| Crystal | Symmetry | Case | Functional | Remark | Mean transverse normal strain [%] |
|---|---|---|---|---|---|
| α-LiAlO2 | R-3m | -1.5% uniaxial strain along [0001] | PBE | - | 0.097 |
| tetragonal BiOCl | P4/nmm | +4.5% uniaxial strain along [110] | PBE+D3(BJ) | - | -1.498 |
| tetragonal perovskite barium titanate | - | ε_[001] = -3%, uniaxial | PBE | - | 0.662 |
| HfZrNi6 | P-6m2 | +2% uniaxial strain along [11-20] | PBE | doubtful | -0.602 |
| monoclinic CdH2O2 | - | ε_[100] = +1%, uniaxial | PBEsol | - | -0.365 |
| Ga7N4P3 | R3m | ε_[0001] = +1%, uniaxial | PBEsol | - | -0.245 |
| Se2Te4Ti3 | P3m1 | ε_[11-20] = +1.5%, uniaxial | PBE+D3(BJ) | - | -0.372 |
| FeI3O9 | P6_3 | ε_[0001] = +0.8%, uniaxial | PBE | not the ground state | -0.183 |
| CHfP3Ti3 | R3m | ε_[0001] = -1.5%, uniaxial | PBE | - | 0.492 |
| ordered SnS1.75Se0.25 | P3m1 | ε_[0001] = +1.5%, uniaxial | PBE+D3(BJ) | - | -0.110 |
| zirconia | P4_2/nmc | ε_[001] = +1.5%, uniaxial | PBEsol | - | -0.160 |
| Ba3Hf2O9Zr | P4/mmm | ε_[001] = +1.5%, uniaxial | LDA | - | -0.281 |
| In2Ga6Se5S3 | P3m1 | -1.6% uniaxial strain along [11-20] | PBE+D3(BJ) | - | 0.366 |
| ordered Ba0.5Sr0.5HfO3 | P4/mmm | ε_[010] = -2%, uniaxial | PBE | - | 0.524 |
| h-boron nitride | P6_3/mmc | ε_[11-20] = -2.4%, uniaxial | rev-vdW-DF2 | - | 0.188 |
| CP2V4 | P-62m | ε_[11-20] = -3%, uniaxial | PBE | - | 0.883 |
| Mg4O7Zn3 | R-3m | ε_[0001] = +1.5%, uniaxial | PBEsol | - | -0.324 |
| Hf2Ti3N5 | R-3m | -1% uniaxial strain along [0001] | PBEsol | - | 0.291 |
| BiMn2O6Sc | R3 | ε_[0001] = +2.4%, uniaxial | PBEsol | - | -0.582 |
| AlBN2 | R3m | ε_[0001] = -0.5%, uniaxial | PBEsol | - | 0.084 |
| C6Ta5Zr | P-3m1 | ε_[11-20] = -1%, uniaxial | r2SCAN | - | 0.233 |
| ordered CdS0.8Te0.2 | R3m | ε_[0001] = -1.5%, uniaxial | PBEsol | - | 0.470 |
| Al2Cu | P-3m1 | ε_[1-100] = +1.5%, uniaxial | PBEsol | - | -0.375 |
| CuGaInO4 | R3m | ε_[0001] = +1%, uniaxial | PBEsol | - | -0.388 |